Simulation summary

- low-density non-crystalline InGaZnO₄ (mass density 5.53 g/cm³), In atom (bonded to 5 O; 2.39 Å from the defect) at an O vacancy (charge 0; the missing O was bonded to 2 In and 2 Ga; nearest metals Ga at 1.7 Å, In at 1.8 Å, In at 2.4 Å, Ga at 2.5 Å and In at 3.3 Å): HSE06 on r2SCAN geometries (remark: such values missed their lab check, which had only other elements; a learned potential made the glass) C_Q (e²qQ/h) of ¹¹⁵In 320 MHz